Computed values

the reaction CCHCHC(C)O* → CCHCHCC* + O* on Rh(211)
functional: optB88-vdW//rev-vdW-DF2
remark: not checked against measurements
reaction energy at infinite separation of the adsorbed species: 0.12 eV

orthorhombic LuZn3 [Pnma, no. 62], r2SCAN-relaxed structure, b < a < c
functional: HSE06 + Boltzmann transport with a constant mean free path
remark: the same calculation in r2SCAN missed its lab check
apparent charge-carrier density from the modulus of the mean Hall constant at 295 K: 2.78 ×10²² cm⁻³
Hall-effect mobility at 295 K per nm of carrier mean free path: 1.37 cm²/(V s)

the gas-phase dissociative electron attachment e⁻ + ZnClI → ZnCl + I⁻
functional: ωB97M-V//ωB97X-D3(BJ)
remark: not checked against measurements
thermochemical threshold at 0 K: 0.27 eV

amorphous Al2O3 surface with OH at an areal density of 7.2 nm⁻², C atom (bonded to 3 H and N; one of 2 alike) of intact adsorbed SiMe3(NMe2), areal coverage of 0.90 per square nanometer
functional: HSE06 ΔSCF on r²SCAN+rVV10 geometries
remark: its lab check passed, but had no case like this; one small patch, and a learned potential made the glass; the surface is metastable, as it has a lower form
C 1s binding energy (referenced to the vacuum level of the adsorbate-free surface, calibrated to one measured line): 291.26 eV

In-doped SiGe (F-43m, 6.25% of Si sites substituted, 1.5×10²¹ cm⁻³), ordered alloy supercell, periodic charge-neutral doping, pristine r2SCAN lattice constants, SOC not included
functional: LAK on r²SCAN geometries
remark: not checked against measurements
number of free holes per dopant atom: 1

gaseous YCl3(OH2)
functional: PBE0-D3(BJ)
molecular dipole: 4.71 D
HOMO level: -8.69 eV
computed frontier orbital energy gap: 6.96 eV
zero-point correction: 72.7 kJ mol⁻¹
standard entropy S° at 298 K: 410 J/(mol K)
ω of the strongest IR band (harmonic): 398 cm⁻¹

WF2* + H* -> WF* + HF* on W (110)
functional: r²SCAN+rVV10//rev-vdW-DF2
remark: the same calculation in rev-vdW-DF2 missed its lab check; only an estimate, as no saddle converged
activation energy Ea (reference: reactants adsorbed separately): 2.12 eV

the reaction Al(CH3CH(CH2)CH3)Cl* → Al(CH3CH(CH2)CH3)* + Cl* on Al-terminated RuAl(100)
functional: rev-vdW-DF2
TS Al···Cl distance (bond cleavage): 3.83 angstrom
rigid-slab imaginary frequency at the first-order saddle point, given as a positive number: 8 cm⁻¹
Q_ads^TS (Bader, net): 0.07 e
ΔZPE‡ (forward): -0.01 eV